Calculated properties

crystal  space group  system  theory  remark  result
amorphous oxide of In and Zn in the atomic ratio 1:2  -  H atom (neighbours Zn at 1.68 Å (which has 4 O), Zn at 1.73 Å (3 O); nearest O at 2.60 and 2.70 Å) at an O vacancy holding two H (charge 0; as two H on metals; the missing O was bonded to 2 In and 2 Zn; nearest metals In at 2.1 Å, Zn at 2.2 Å, Zn at 2.4 Å, In at 2.8 Å and Zn at 3.0 Å)  HSE06 on r²SCAN geometries  such values missed their lab check, which had only other elements; a learned potential made the glass; includes a lasting rearrangement of the glass  ²H quadrupole coupling constant C_Q -0.041 MHz; EFG tensor asymmetry 0.79
Ge(100)-(2×1), with one H on each dimer atom  -  etch step (*Ge)GeF3 + HF(g) + NH3(g) → *GeH + GeF4(g) + NH3(g) (HF breaking the last Ge-Ge back bond, with NH3 as the proton's relay; once the site has reacted with 2 HF), 1.28 nm² cell  r²SCAN+rVV10  may include the relief of strain in an etched pit  equilibrium length of the product's new Ge-H bond 1.54 angstrom
alpha-Al2O3  R-3c  Al-site Na, charge -2, C3 symmetry, atom: the defect's Na, with 6 O as neighbours  HSE06 at r²SCAN's lattice  -  ω_E (stiffest axis, all other atoms clamped) 419 cm⁻¹
TaSi2 (tantalum silicide)  P6222  substrate-free layer, 0.43 nm thick, parallel to the (10-11) plane, 11 atomic layers, both faces Si-terminated and cut 0.67 Å above the next Si layer, 300 K, current along [1-210]  RPBE on rescaled r²SCAN geometries  not checked against measurements; functionals differ widely on its moments  G_ball/W (ΔE_F = -0.2 eV) 2.03 G₀/nm; G_ball/W (ΔE_F = -0.1 eV) 2.19 G₀/nm; G_ball/W (ΔE_F = +0.1 eV) 1.96 G₀/nm; G_ball/W (ΔE_F = +0.2 eV) 1.60 G₀/nm
alpha-quartz SiO2  P3221  Ga on Si's site next to Ga on Si's site, in its lowest form at each charge  HSE06  not checked against measurements  lowest principal value of the force dipole tensor at defect charge q = 0 (positive when it dilates the crystal) -7.5 eV; intermediate eigenvalue of the elastic dipole tensor in charge state 0 (positive for lattice expansion) 8.9 eV; maximum eigenvalue of the elastic dipole tensor P_ij for q = 0 (positive = expansive) 13.2 eV
MoP  P-6m2  free-standing 1.91 nm diameter [2-1-10] nanowire, 64 atoms per repeat, as Mo32P32  r2SCAN  not checked against measurements; magnetic here, unlike the bulk, perhaps spuriously  per-atom excess energy E_exc vs. bulk (0 K) 0.454 eV/atom; excess energy normalized by the nominal surface area at 0 K 2.40 J/m^2
TaP (tantalum phosphide)  I41md  free-standing [100] nanowire (d = 1.7 nm), 48 atoms per repeat, as Ta24P24, in a competing spin state with moments of up to 0.3 μB that sum to 0.74 μB  PBEsol on rescaled r²SCAN geometries  -  energy per 48-atom cell above the magnetic state with local moments of up to 0.26 μB totaling 0.45 μB 0.009 eV
CuAu-I ordered InGaAs2  P-4m2  Se migration by the vacancy mechanism, an ordered alloy, path: the lowest for long-range travel within one plane, on As's site, paired with a vacancy of As, charge +2  HSE06  the pair may not be bound; a rival form or path lies close; not checked against measurements  lowest principal component of the activation elastic dipole tensor, transition state minus the orientation average of the ground state (positive if the crystal expands) -1.1 eV; intermediate principal component of the activation elastic dipole, saddle point minus orientation-averaged ground state (positive if it expands the crystal) 0.7 eV; largest principal value of the saddle-point elastic dipole tensor relative to the orientationally averaged ground-state dipole tensor (positive for lattice expansion) 13.8 eV
clean NiAl(110)  -  N atom (in a molecule with no bond to the surface; bonded to 2 C and Ta; N-C 1.45 Å, N-Ta 1.97 Å) of intact adsorbed Ta(NMe2)5, coverage 1.08 per nm²  r²SCAN ΔSCF on r²SCAN+rVV10 geometries  not checked against measurements  initial-state part of the N 1s shift (relative to N bonded to 2 C and Ta in gaseous Ta(NMe2)5, 1.45, 1.45 and 1.98 Å from its heavy neighbours, after adding the adsorbate-free surface's work function) 0.80 eV
clean Si0.5Ge0.5(001)-2×1  -  band of the Si-H stretch of SiH bonded to two Ge and Si (one mode per cell) at the reacting site after the step SiH3CH3(g) → SiH2CH3* + H* (at the two atoms of one dimer (bare Si and bare Si)), 2.5 nm² cell  PBEsol  not checked against measurements; the product may have lower forms  absolute IR intensity A per cell (E-field perpendicular to the surface) 10 km/mol
monoclinic HfO2  P21/c  S on O's site next to interstitial H, on the O site with 3 Hf neighbours at a mean 2.08 Å, net spin 0 μB at charge +3 and 1 μB at charge +2  HSE06  it has rearranged away from the named sites; one charge is never the lowest (negative U); such energies were too low in their lab check  E_em^vert (e⁻ capture, initial q = +3) 1.10 eV
In-Ga-Zn oxide (amorphous, 10:1:1 metal atomic ratio)  -  O atom (bonded to 3 In and 1 Zn; 3.01 Å from the defect) at an O vacancy holding one H (charge -1; as H on metal; the missing O was bonded to 2 In and 1 Ga; nearest metals In at 1.6 Å, In at 2.1 Å, Ga at 2.4 Å, Zn at 3.6 Å and In at 3.9 Å)  LAK on r²SCAN geometries  such values missed their lab check; a learned potential made the glass; it may ionize in a larger cell; metals trap two of the electrons, and in HSE06 such forms are almost never as stable as charge +1  ¹⁷O quadrupole coupling constant (C_Q) 2.03 MHz
ZrO2(-111) (monoclinic, hydroxylated, bridging OH at 4.5 nm⁻²)  -  Hf atom (bonded to O and 11 C, and to O of the surface) of intact adsorbed Hf(MeCp)2Me(OMe), coverage 0.75 per nm²  r²SCAN ΔSCF on r²SCAN+rVV10 geometries  its lab check passed, but had no case like this; its calibration, in a metal, may not carry over; less sure for a transition metal in a compound  binding energy E_b of the hafnium 4f7/2 level with respect to the vacuum level of the surface without adsorbates (calibrated to one measured line) 20.81 eV
Al7BN8  Cm  B-site Pd, an ordered alloy  DD-RSH-CAM  a charge may not be stable  highest thermodynamically stable charge state 2 e
isolated Co adatom on a pseudomorphic Ru monolayer on Pt(111)  -  -  r²SCAN+rVV10  not checked against measurements; the slab's magnetism may be an artefact; the added element's arrangement is assumed  minimum activation energy for surface diffusion by hopping 0.123 eV
BN  F-43m  interstitial H, charge -1  r²SCAN + T-matrix  not checked against measurements; the defect's scattering is probably a little low; a charged defect's resonance can depend on the cell's size  f_res,min from the phonon scattering phase shifts, sharp or broad resonance 10 THz
ZnEt2 adsorbed on amorphous Si3N4 with 4.3 F and 4.3 NH per nm²  -  coverage 0.86 per nm², intact  r²SCAN+rVV10  not checked against measurements; one small patch, and a learned potential made the glass; the surface is metastable, as it has a lower form  adsorbate binding energy E_b (more negative = stronger binding) -0.74 eV
polar orthorhombic (Pca21) Hf0.5Zr0.5O2 with N on 3.12% of the anion sites and compensating vacancies on 1.56% of the O sites  -  (111) film at 0% biaxial strain, one quasi-random Hf16Zr16O61N2 cell, uniform polarization reversal with the polar and spacer layers swapping roles  HSE06 on r²SCAN+rVV10 geometries  -  calculated VBM–CBM gap (at the transition state) 4.46 eV
gas-phase dissociative electron attachment e⁻ + ZnHPh → ZnH + Ph⁻  -  -  CCSD(T)//ωB97X-D3(BJ)  not checked against measurements  thermochemical onset at 0 K 2.64 eV
Zn on Hf's site near the interface of amorphous HfO2 on amorphous InGaZn4O7  -  5.9 Å into the amorphous HfO2 from interface 1, at a site bonded to 6 O  TASK  one site in one model; a metastable level in HSE06; includes a wider rearrangement of the stack; involves a charge at which the stack's own anions bond to each other; not converged with the cell's size; the same calculation in HSE06 missed its lab check  Fermi level above the amorphous InGaZn4O7 VBM at which charge states 0 and -1 have equal formation energy 1.29 eV
rutile SnO2  P42/mnm  Sn-site Mg, charge -1, 1 unpaired electron, no free-carrier scattering, 1e20 defects/cm³, averaged over directions  HSE06 (partly with r²SCAN force constants) + T-matrix and Boltzmann transport  the same calculation in r2SCAN missed its lab check on dopants that give free carriers; the defect's scattering is probably a little low; leaves out scattering by the defect's spin or reorientation; the change in the bonds probably reaches beyond the atoms calculated  κ_L reduction at 300 K 30 %; defect-induced thermal resistivity at 300 K 9.1 m K/kW
In-Ga-Zn oxide (amorphous, 5:1:6 metal atomic ratio)  -  In atom (bonded to 5 O at 2.09 to 2.29 Å), defect-free, quenched sample 6  LAK on r²SCAN geometries  such values missed their lab check, which had only other elements; a learned potential made the glass  ¹¹⁵In NQCC (C_Q) 205 MHz
C-type Y2O3  -  He interstitial, in the lowest form on its migration path  r2SCAN  not checked against measurements  lowest principal value of the force dipole tensor at defect charge q = 0 (positive when it dilates the crystal) 1.6 eV; intermediate eigenvalue of the elastic dipole tensor in charge state 0 (positive for lattice expansion) 1.9 eV; maximum eigenvalue of the elastic dipole tensor P_ij for q = 0 (positive = expansive) 1.9 eV
wet-etch reaction in which aqueous OH⁻ breaks the Si-Si bond of silicon modeled as a SiF3-Si(OH)3 cluster  -  3 further explicit waters, etchant at 1 mol/L, associative path  ωB97M-V/SMD//B3LYP-D4  this method missed its lab check  Gibbs free energy of association of the separated reactants into the reactant complex at 25 °C -34.2 kJ mol⁻¹; free energy of activation from the separated reactants to the first transition state at 25 °C (Si–O bond formation with 2 hydrogen transfers) -13.7 kJ mol⁻¹; relative Gibbs energy of the intermediate adduct (25 °C, separated reactants taken as zero) -78.6 kJ mol⁻¹; Gibbs energy ΔG of the second TS (silicon–silicon bond cleavage and hydrogen transfer) relative to the separate reactants at 25 °C 9.7 kJ mol⁻¹; relative Gibbs energy of the post-reaction complex (25 °C, separated reactants as zero) -213.2 kJ mol⁻¹